Computed values

| Formula | Case | Theory | Remark | Overall barrier to travel 10 Å from the most stable position [eV] |
|---|---|---|---|---|
| excess La atom in non-crystalline HfO2 | +3 charge state, average over supercells | HSE06 on r²SCAN geometries | not checked against measurements; a learned potential made the glass; a lower path may be missing | 5.95 |
| excess Ni atom in non-crystalline Ta3N5 | +2 charge state, average over supercells | HSE06 on r²SCAN geometries | not checked against measurements; a learned potential made the glass; a lower path may be missing | 2.63 |
| extra Ir atom in borophosphosilicate glass at a 3:2:14 ratio of B to P to Si | 0 charge state, average over supercells | r2SCAN | not checked against measurements; the glass is a bond-switching model | 2.52 |
| interstitial Ag in a-SiOₓ with stoichiometry parameter x = 1.5 | 0 charge state, average over supercells | r2SCAN | not checked against measurements; the glass is a bond-switching model; charge or spin leaves the guest in some cells | 1.12 |
| an extra Zn atom in amorphous SiOCN with 11% H | charge 0, mean over cells | DD-PBE0 on r²SCAN geometries | not checked against measurements; the glass is a bond-switching model; a lower path may be missing; charge or spin leaves the guest in some cells; an electronic state is unsure | 2.88 |
| excess Rh atom in non-crystalline Ga2O3 | +2 charge state, average over supercells | r2SCAN | not checked against measurements; a learned potential made the glass; may be too low, as a lower state was found | 3.32 |
| extra Ni atom in H-free amorphous silicon oxycarbide with 9% C | +1 charge state, average over supercells | DD-PBE0 on r²SCAN geometries | not checked against measurements; the glass is a bond-switching model | 1.23 |
| excess Ir atom in non-crystalline SnO2 | -1 charge state, average over supercells | HSE06 on r²SCAN geometries | not checked against measurements; a learned potential made the glass; charge or spin leaves the guest in some cells; an electronic state is unsure; a saddle is unconfirmed; a lower path may be missing | 3.90 |
| an extra Ir atom in hydrogenated amorphous silicon carbonitride (SiCN:H) with 39% H | charge +1, mean over cells | HSE06 on r²SCAN geometries | not checked against measurements; the glass is a bond-switching model; a lower path may be missing; an electronic state is unsure | 3.70 |
| an extra Ru atom in amorphous MgAl2O4 | charge 0, mean over cells | HSE06 on r²SCAN geometries | not checked against measurements; a learned potential made the glass; an electronic state is unsure | 3.09 |
| an extra Mo atom in amorphous MgSiO3 | charge +1, mean over cells | r²SCAN+rVV10 on r²SCAN geometries | not checked against measurements; a learned potential made the glass; an electronic state is unsure | 2.81 |
| interstitial Rh in organosilicate glass (SiCOH) where methyl groups number one-third of the Si atoms | +1 charge state, average over supercells | HSE06 on r²SCAN geometries | not checked against measurements; the glass is a bond-switching model | 0.68 |